First-principles data

Crystal; Space group; Method; G-modulus [GPa]; E [GPa]; Poisson ratio; Calculated density [g/cm^3]; Bulk modulus B [GPa]; Universal elastic anisotropy (A_U)
Rb4Zr6CCl18; C2/m; r2SCAN+rVV10; 3.9; 10.9; 0.39; 3.29; 15.3; 6.2